Calculated properties

[LDA] tetragonal Hg₂BeSTe₂ (I4̄m2): E_form = -0.2 eV per atom